Simulation summary

[TASK on r2SCAN geometries] AlAs (space group F-43m) doped with C to 1.4×10²¹ cm⁻³ (6.25% substitution of As), periodically doped with neutral impurities, r2SCAN cell parameters from before doping, excluding SOC (remark: not checked against measurements): number of free holes per dopant = 1
[r2SCAN on r2SCAN+rVV10 geometries] Sb-doped 2H-WSe2 (P63/mmc) with 1% of Se sites substituted (3.2×10²⁰ cm⁻³), layered crystal in bulk form, neutral dopant superlattice, r2SCAN+rVV10 cell parameters of the undoped host, SOC excluded (remark: not checked against measurements): number of free holes per dopant = 1
[HSE06 on r2SCAN geometries] F-43m CdTe host with arsenic incorporated at 3.12% of the tellurium lattice positions (4.5×10²⁰ cm⁻³), periodic dopant array, charge state q = 0, cell fixed to the undoped r2SCAN+rVV10 lattice, no SOC (remark: not checked against measurements): number of free holes per dopant = 1, calculated band gap of the undoped host = 1.543 eV
[LAK on r2SCAN geometries] GaAlAs2 (P-4m2) at a substitutional Zn doping level of 1.4×10²¹/cm³ (12.5% of Al positions), non-SOC calculation, ordered alloy host at its undoped r2SCAN lattice constants, periodic neutral impurity array (remark: not checked against measurements): number of free holes per dopant = 1
[DFT (r2SCAN)] cubic BN (F-43m) doped with Be on 1.56% of the B sites (1.3×10²¹ cm⁻³), periodically doped with neutral impurities, r2SCAN cell parameters from before doping, excluding SOC (remark: not checked against measurements): number of free holes per dopant = 1
[DFT (r2SCAN)] SiGe (F-43m) with Mg on 6.25% of the Si sites (1.5×10²¹ cm⁻³), ordered alloy, periodic array of neutral dopants, at the undoped r2SCAN lattice, no spin-orbit coupling (remark: not checked against measurements; one dopant per cell can't show mixed charge states): number of free holes per dopant = 2
[TASK on r2SCAN geometries] GaAlAs2 (P-4m2) with Zn on 12.5% of the Ga sites (1.4×10²¹ cm⁻³), ordered alloy, periodic array of neutral dopants, at the undoped r2SCAN lattice, no spin-orbit coupling (remark: not checked against measurements): number of free holes per dopant = 1
[DFT (r2SCAN)] F-43m AlSb host with beryllium incorporated at 3.12% of the aluminum lattice positions (5.4×10²⁰ cm⁻³), periodic dopant array, charge state q = 0, cell fixed to the undoped r2SCAN+rVV10 lattice, no SOC (remark: not checked against measurements): number of free holes per dopant = 1
[LAK on r2SCAN geometries] BAs (space group F-43m) doped with Mg to 2.3×10²¹ cm⁻³ (6.25% substitution of B), periodically doped with neutral impurities, r2SCAN cell parameters from before doping, excluding SOC (remark: not checked against measurements): number of free holes per dopant = 1
[HSE06 on r2SCAN geometries] ZnTe (F-43m) with Sb on 6.25% of the Te sites (1.1×10²¹ cm⁻³), periodic array of neutral dopants, at the undoped r2SCAN+rVV10 lattice, no spin-orbit coupling (remark: not checked against measurements): number of free holes per dopant = 1, calculated band gap of the undoped host = 2.283 eV
[DFT (r2SCAN)] SiGe (F-43m) with Be on 3.12% of the Si sites (7.3×10²⁰ cm⁻³), ordered alloy, periodic array of neutral dopants, at the undoped r2SCAN lattice, no spin-orbit coupling (remark: not checked against measurements): number of free holes per dopant = 2
[LAK on r2SCAN geometries] F-43m InSb host with silicon incorporated at 6.25% of the antimony lattice positions (9.0×10²⁰ cm⁻³), periodic dopant array, charge state q = 0, cell fixed to the undoped r2SCAN+rVV10 lattice, no SOC (remark: not checked against measurements): number of free holes per dopant = 1
[LAK on r2SCAN geometries] BP (space group F-43m) doped with Be to 2.7×10²¹ cm⁻³ (6.25% substitution of B), periodically doped with neutral impurities, r2SCAN cell parameters from before doping, excluding SOC (remark: not checked against measurements): number of free holes per dopant = 1